Simulation summary

trigonal Ag3Sn4 (space group P-3m1) was studied in r2SCAN, where its ΔEf equals 0.2 eV atom⁻¹.